When the reaction Ru(EtCp)2 → C14H17Ru* + H* (by C-H scission; Ru(EtCp)2 = bis(ethylcyclopentadienyl)ruthenium) at a full inhibitor layer of (dimethylamino)trimethylsilane (bound by SiMe3(NMe2) → SiC5H14N* + ½ H2; 2.2 per nm²), less one molecule per cell, on bare Ru(10-10) (0.92 nm² cell) is calculated with rev-vdW-DF2//r2SCAN+rVV10 (remark: not checked against measurements; its electronic state is in doubt; r2SCAN+rVV10's magnetism here may be an artefact), the saddle-point energy relative to the isolated reactants is -0.40 eV, the transition-state destabilization by the inhibitor (positive if raised), inhibited minus uninhibited surface at their respective best sites is 2.87 eV and the reaction energy with the products still adsorbed, referenced to the separated reactants is -1.38 eV.

When the reaction [C6H6N]* + GaMe3 → Me* + [C6H6N]GaMe2 (GaMe3 = trimethylgallium) at a full inhibitor layer of aniline (bound by aniline + OH* → C6H6N* + H2O; 4.2 per nm²) on a-HfO₂ (6.7 OH/nm²) (1.19 nm² periodic slab model) is calculated with ωB97M-V//r2SCAN+rVV10 (remark: not checked against measurements; from a constrained structure, not a true saddle; one patch of a glass that a learned potential made), the saddle-point energy relative to the isolated reactants is 1.01 eV and the activation barrier relative to the adsorbed state is 1.64 eV.

We ran rev-vdW-DF2//r2SCAN+rVV10 on the reaction Mo(cht)(CO)3 → C10H7MoO3* + H* (by C-H scission; Mo(cht)(CO)3 = tricarbonyl(cycloheptatriene)molybdenum) at a full inhibitor layer of aniline (bound by aniline → C6H6N* + ½ H2; 2.7 per nm²), less one molecule per cell, on bare W(110) (1.48 nm² cell) (remark: not checked against measurements) and found that its saddle-point energy relative to the isolated reactants is -0.63 eV, its activation barrier relative to the adsorbed state is 0.46 eV, its transition-state destabilization by the inhibitor (positive if raised), inhibited minus uninhibited surface at their respective best sites is 4.62 eV and its reaction energy with the products still adsorbed, referenced to the separated reactants is -1.63 eV.

When the reaction O-H* + RuCpEt(CO)2 → O-RuEt(CO)2* + CpH (RuCpEt(CO)2 = dicarbonyl(cyclopentadienyl)(ethyl)ruthenium) at a full inhibitor layer of bis(dimethylamino)dimethylsilane (bound by SiMe2(NMe2)2 + H* → SiC4H12N* + C2H7N; 2.1 per nm²) on a-SiO₂ (4.1 OH/nm²) (1.45 nm² periodic slab model) is calculated with optB88-vdW//r2SCAN+rVV10 (remark: not checked against measurements; an unconfirmed saddle; one patch of a glass that a learned potential made; the slab has a lower form), the saddle-point energy relative to the isolated reactants is 1.37 eV, the activation barrier relative to the adsorbed state is 2.39 eV and the transition-state destabilization by the inhibitor (positive if raised), inhibited minus uninhibited surface at their respective best sites is 1.24 eV.